{"formula": "O vacancy close to the Al0.25Ga0.75N(0001)/Al2O3 interface", "case": "0.8 Å deep in a-Al2O3 on Ga-face Al0.25Ga0.75N (0001), interface 1", "xc": "r²SCAN", "remark": "one site in one model; a metastable level in HSE06; the same calculation in HSE06 missed its lab check", "transition level above valence band of Al0.25Ga0.75N (+1/0) [eV]": 1.74}
{"formula": "interstitial hydrogen near the interfaces of Si3N4 with the two polar faces of Al0.25Ga0.75N", "case": "5.0 Å into the amorphous Si3N4 from interface 1, the metal face, (0001), of Al0.25Ga0.75N against Si3N4, bonded to 1 N at charge +1, bonded to 1 Si at charge -1", "xc": "HISS", "remark": "one site in one model; a metastable level in HSE06; the same calculation in HSE06 missed its lab check", "transition level above valence band of Al0.25Ga0.75N (0/-1) [eV]": 1.93}
{"formula": "a Ga dangling bond (backed by three N) with added F near the interface of SiO2 on the polar faces of Al0.25Ga0.75N", "case": "0.5 Å into the Al0.25Ga0.75N from interface 1, the metal face, (0001), of Al0.25Ga0.75N against SiO2", "xc": "TASK", "remark": "one site in one model; one charge is only metastable; a lower structure may be missing; the passivant doesn't stay bonded at the defect; the defect moves or rebonds away from this site; the same calculation in HSE06 missed its lab check", "transition level above valence band of Al0.25Ga0.75N (-1/-2) [eV]": 4.07}